When the reaction OH(surface) + 1/2 F2(g) → F(surface) + 1/2 O2(g) + 1/2 H2(g) on OH/H$_2$O-terminated GaN(0001) (3:1, one ligand on every top Ga) after OH-to-F exchange at 5.7 sites/nm² (1.05 nm² supercell) is calculated with r2SCAN+rVV10 (remark: not checked against measurements; the polar slab has an unscreened field; the starting surface has a lower form), the mean reaction energy (from zero up to this coverage) is -0.60 eV.